{"compound": "Be5CN2", "space_group": "I-4m2, No. 119", "method": "r²SCAN", "ΔEf [eV/atom]": -0.76}
{"compound": "spinel-type dilithium molybdate", "method": "r²SCAN", "ΔEf [eV/atom]": -2.31, "experimental value": "Li2MoO4 (R-3): formation enthalpy -363.36 kcal/mol (298 K)"}
{"compound": "Ni2Ta9S6", "space_group": "P-62m, No. 189", "method": "r²SCAN", "ΔEf [eV/atom]": -0.84}
{"compound": "CaPtBe", "space_group": "P63/mmc", "method": "r²SCAN", "ΔEf [eV/atom]": -0.74}
{"compound": "Sc3Te4Cl", "space_group": "C2/m, No. 12", "method": "r2SCAN+rVV10", "ΔEf [eV/atom]": -1.56}
{"compound": "CaNd2Pd2", "space_group": "R-3, No. 148", "method": "r²SCAN", "ΔEf [eV/atom]": -0.66}
{"compound": "ThIr2H2", "space_group": "P6/mmm", "method": "r2SCAN+rVV10", "ΔEf [eV/atom]": -0.56}
{"compound": "Rb2Pd3S4", "space_group": "Fmmm, No. 69", "method": "r²SCAN", "ΔEf [eV/atom]": -0.86}
{"compound": "LaPtP", "space_group": "P6_3/mmc, No. 194", "method": "r²SCAN", "ΔEf [eV/atom]": -1.56}
{"compound": "NiBN", "space_group": "P-3m1, No. 164", "method": "r²SCAN", "ΔEf [eV/atom]": -0.73}
{"compound": "BaPbTi2O6", "space_group": "R3m, No. 160", "method": "r²SCAN", "ΔEf [eV/atom]": -2.98}
{"compound": "PaAl4", "space_group": "Imma, No. 74", "method": "BEEF-vdW", "ΔEf [eV/atom]": -0.24}